Computed values

According to DFT-r2SCAN, Al3TaTiHf2 in P6mm, hexagonal has a D_calc of 8.98 g cm⁻³, a decomposition energy ΔE_d (compound minus competing phases) of -21 meV atom⁻¹, a cohesive energy E_c of 5.61 eV/atom and a density of states at the Fermi level of 0.38 per eV per atom. At the the Boltzmann equation for a metal (on r2SCAN's electron-phonon coupling, with PBEsol's spin-orbit correction) level, SrHf2N3 in P-3m1 (spin-orbit: if heavy) shows a ρ_ph(300 K) from r2SCAN with any SOC correction of 25.28 μΩ cm, an electrical resistivity due to phonon scattering at 300 K along the least resistive direction of 23.49 μΩ cm, a ratio of the largest to the smallest principal resistivity of 1.27, an electron MFP at 300 K (r²SCAN, incl. SOC correction if any) of 7.0 nm, a r2SCAN Drude scattering time τ of electrons at 300 K, including any SOC correction of 8.3 fs and a ρ(300 K) for 8 nm × 8 nm wire (r2SCAN, SOC-corrected where applicable) of 41.0 μΩ cm.